Calculated properties

compound  system  theory  remark  adsorption energy penalty vs. the clean surface (positive = weaker binding) [eV]
adsorbed HCOO on Me-amd-precovered (2.4 nm⁻²) Ru(10-15)  1.69 nm² cell, Me-amd: N,N'-dimethylacetamidinate  r2SCAN+rVV10//rev-vdW-DF2  the same calculation in rev-vdW-DF2 missed its lab check on clean surfaces; the clean surface's cell may differ in width  0.56
Al(C2H5)3 adsorbed on the Al-terminated (110) face of Al3Ta after preadsorption of 8.6 CH3O species per nm²  1.4 nm² cell  r2SCAN+rVV10//rev-vdW-DF2  the same calculation in rev-vdW-DF2 missed its lab check on clean surfaces; an adsorbed state may be short-lived; it may split as it lands; the layer has a lower arrangement that the search missed; it binds differently on the clean surface  0.93
NH2 adsorbed on the Mo(321) surface with 2.4 preadsorbed Cp ligands per nm²  1.67 nm² cell  optB88-vdW//rev-vdW-DF2  the same calculation in rev-vdW-DF2 missed its lab check on clean surfaces; the layer rearranges into a lower form than its reference; the clean surface's cell may differ in width  0.30
CoCp(CO)2 adsorbed on Si-terminated CoSi2(111) precovered with 6.1 I per nm²  1.49 nm² cell  r2SCAN+rVV10//rev-vdW-DF2  the same calculation in rev-vdW-DF2 missed its lab check on clean surfaces; the search may have missed a lower arrangement of the layer; it binds differently on the clean surface  1.04
SiHCl3 adsorbed on Si-terminated tetragonal MoSi2(112) precovered with 3.6 (Cp) per nm²  1.65 nm² cell  rev-vdW-DF2  this method missed its lab check on clean surfaces; the search may have missed a lower arrangement of the layer; the clean surface's cell may differ in width  0.05
CH2OH adsorbed on Ir(211) precovered with 1.6 (EtCp) per nm²  1.82 nm² cell  rev-vdW-DF2  this method missed its lab check on clean surfaces; an adsorbed state may be short-lived; the clean surface's cell may differ in width  0.23
TiBr4 adsorbed on Al-terminated γ-TiAl(110) precovered with 3.7 CH3CH(CH2)CH3 per nm²  1.37 nm² cell  optB88-vdW//rev-vdW-DF2  the same calculation in rev-vdW-DF2 missed its lab check on clean surfaces; the surface itself rearranges; the program warned about an electronic state; an adsorbed state may be short-lived; may include a further rebuilding of the surface; it binds differently on the clean surface  1.80
HCl on Al-terminated RuAl(100) with 5.6 Cl atoms per nm² preadsorbed  1.07 nm² cell  optB88-vdW//rev-vdW-DF2  the same calculation in rev-vdW-DF2 missed its lab check on clean surfaces; an adsorbed state may be short-lived; the search may have missed a lower arrangement of the layer; it binds differently on the clean surface  -0.48
atomic iodine adsorbed on the Rh(111) surface at a cyclopentadienyl precoverage of 1.9 nm⁻²  1.57 nm² cell  RPBE//rev-vdW-DF2  the same calculation in rev-vdW-DF2 missed its lab check on clean surfaces; the clean surface's cell may differ in width  0.09
TiBr4(ads) on Al3Ti(110) with Al termination and a precoverage of 17.1 Al/nm²  1.4 nm² cell  optB88-vdW//rev-vdW-DF2  the same calculation in rev-vdW-DF2 missed its lab check on clean surfaces; the program warned about an electronic state; it binds differently on the clean surface  1.51
Al(CH3)2 on Al/Ni-terminated NiAl(110) with 1.2 iPr-amd nm⁻² preadsorbed  1.64 nm² cell, iPr-amd: N,N'-diisopropylacetamidinate  RPBE//rev-vdW-DF2  the same calculation in rev-vdW-DF2 missed its lab check on clean surfaces; the clean surface's cell may differ in width  0.45
SiH3SiH2SiH2 adsorbate on RuSi(110) in the CsCl structure, terminated by both Ru and Si, carrying 14.4 preadsorbed Si per nm²  0.97 nm² cell  optB88-vdW//rev-vdW-DF2  the same calculation in rev-vdW-DF2 missed its lab check on clean surfaces; the surface itself rearranges; an adsorbate has partly split  2.21